When a Ca-for-Sr substitution in Ga₄Ir₂RuSr (space group R-3m, No. 166) (1 in every 4 substituted) is calculated with BEEF-vdW (remark: doubtful: it includes the strain energy of another functional's geometry), the substitution energy E_sub is 0.02 eV.
When a Ge-for-Si substitution in FeRuY₂Si₂ (space group P-4m2, No. 115) (1 in every 8 substituted) is calculated with DFT (r2SCAN), the substitution energy E_sub is 0.34 eV.
When Al substituting for Sn (site 1 of 2) in Zr2TiSn2Se10 (space group P3m1) (1 in 6) is calculated with MS1 (remark: doubtful: it includes the strain energy of another functional's geometry), the substitution energy E_sub is -0.44 eV.
When a Ni-for-Zn substitution (site 1 of 3) in InZn₄Pt₃Sr₂ (space group C222, No. 21) (1 in every 12 substituted) is calculated with hybrid DFT (HSE06), the substitution energy E_sub is 1.28 eV.
We ran rVV10 on a Bi-for-Se substitution (site 2 of 3) in monoclinic As₂Se₃ (1 in every 24 substituted) and found that its substitution energy E_sub is 1.09 eV.
We ran PET-MAD-S 1.6 (machine-learned potential) on a B-for-C substitution (site 2 of 6) in ZrHf₂Al₄C₆ (space group R3m, No. 160) (1 in every 24 substituted) and found that its substitution energy E_sub is 2.51 eV.
When an Ag-for-Zn substitution in Sn₄ZnRh₂ (space group R-3m, No. 166) (1 in every 4 substituted) is calculated with r²SCAN+SOC, the substitution energy E_sub is 0.17 eV.
When S substituting for Te (site 1 of 2) in Sc8Bi3AsTe4 (space group R-3m) (1 in 8) is calculated with r²SCAN+SOC (remark: doubtful: it includes the strain energy of another functional's geometry), the substitution energy E_sub is -0.29 eV.
When a Cd-for-Nb substitution (site 3 of 3) in 4H-NbSe₂ (1 in every 12 substituted) is calculated with rVV10, the substitution energy E_sub is 2.99 eV.
When Hf substituting for Ti in TiNi2Te3 (space group P21/m) (1 in 4) is calculated with r²SCAN+rVV10, the substitution energy E_sub is -0.15 eV.
We ran hybrid DFT (HSE06) on Sn substituting for Ni in Ti3NiS6 (space group P-31c) (1 in 4) and found that its substitution energy E_sub is 0.09 eV.
When a vanadium-for-Ti substitution (8-fold site) in Mn5Si3-type Ti₅Si₃ (1 in every 30 substituted) is calculated with DFT (PBEsol), the substitution energy E_sub is 0.09 eV.
We ran hybrid DFT (HSE06) on a Pb-for-In substitution (site 2 of 7) in In₇P₆As (space group R3m, No. 160) (1 in every 21 substituted) (remark: doubtful: it includes the strain energy of another functional's geometry) and found that its substitution energy E_sub is 1.81 eV.
When an In-for-Pt substitution (site 1 of 2) in Pt₃SnSe₈ (space group P-3m1, No. 164) (1 in every 9 substituted) is calculated with rVV10, the substitution energy E_sub is -0.01 eV.
When a Bi-for-Cd substitution in CdAg₂GeS₄ (space group Pmn2₁, No. 31) (1 in every 4 substituted) is calculated with hybrid DFT (HSE06), the substitution energy E_sub is 2.18 eV.
We ran DFT-LDA on an As-for-P substitution in Zr₅P₂S₄ (space group R-3m, No. 166) (1 in every 6 substituted) (remark: doubtful: it includes the strain energy of another functional's geometry) and found that its substitution energy E_sub is 0.84 eV.
When a Be-for-Co substitution in Heusler Co₂MnSi (1 in every 16 substituted) is calculated with PET-OMat-S (machine-learned potential), the substitution energy E_sub is 0.88 eV.
When a Hf-for-Sn substitution in SnZrS₂Se₂ (space group P-3m1, No. 164) (1 in every 4 substituted) is calculated with vdW-DF-cx (remark: doubtful: it includes the strain energy of another functional's geometry), the substitution energy E_sub is -3.14 eV.
When a Ta-for-Cu substitution in CsCl-type CuPd (1 in every 16 substituted) is calculated with DFT (PBEsol), the substitution energy E_sub is -2.12 eV.
We ran optB88-vdW on Se substituting for S (site 3 of 4) in TaNb2WS8 (space group P-6m2) (1 in 32) (remark: doubtful: it includes the strain energy of another functional's geometry) and found that its substitution energy E_sub is 0.68 eV.
When a Sb-for-Bi substitution in BiZnTi₆ (space group Pm-3, No. 200) (1 in every 4 substituted) is calculated with r²SCAN+SOC, the substitution energy E_sub is -1.28 eV.
We ran DFT (PBEsol) on a Ni-for-Al substitution in SnAl₂Ag₉ (space group P4/mmm, No. 123) (1 in every 4 substituted) and found that its substitution energy E_sub is 1.07 eV.
When Pb substituting for Al in AgAlS2 (space group P3m1) (1 in 9) is calculated with WC (remark: doubtful: it includes the strain energy of another functional's geometry), the substitution energy E_sub is 3.01 eV.
We ran r²SCAN+D3(BJ) on a Bi-for-Cu substitution in roquesite (InCuS₂) (1 in every 8 substituted) and found that its substitution energy E_sub is 2.43 eV.
We ran DFT (PBEsol) on Sc substituting for Hf in HfSi2 (space group C2/c) (1 in 10) and found that its substitution energy E_sub is -0.15 eV.
We ran SevenNet-l3i5 (machine-learned potential) on a vanadium-for-Si substitution in TaSi₂ (space group P3₁12, No. 151) (1 in every 18 substituted) and found that its substitution energy E_sub is 0.97 eV.
When a Br-for-Te substitution in Ni₂Y₅Te (space group Fmmm, No. 69) (1 in every 4 substituted) is calculated with DFT (r2SCAN), the substitution energy E_sub is 0.94 eV.
We ran DFT (PBEsol) on a Sn-for-Ga substitution (10-fold site) in Ga₅Mo (space group C2/c, No. 15) (1 in every 30 substituted) and found that its substitution energy E_sub is 0.97 eV.
We ran r²SCAN+rVV10 on a Ni-for-Pd substitution (next to 2 Bi, 2 Mn and 8 Pd) in BiPd₆Mn (space group P4/mmm, No. 123) (1 in every 24 substituted) (remark: doubtful: it includes the strain energy of another functional's geometry) and found that its substitution energy E_sub is 0.64 eV.
When Pb substituting for Mo in 2H-MoTe2 (space group P63/mmc) (1 in 8) is calculated with DFT-LDA (remark: doubtful: it includes the strain energy of another functional's geometry), the substitution energy E_sub is 3.53 eV.
When Au substituting for Hf (13-fold site) in Hf3Te2 (space group I4/mmm) (1 in 15) is calculated with MACE-MPA-0 (machine-learned potential) (remark: doubtful: it includes the strain energy of another functional's geometry), the substitution energy E_sub is 0.86 eV.
When Sc substituting for Ta (14-fold site) in Ta8V (space group I4/mmm) (1 in 24) is calculated with r²SCAN+SOC (remark: doubtful: it includes the strain energy of another functional's geometry), the substitution energy E_sub is 0.70 eV.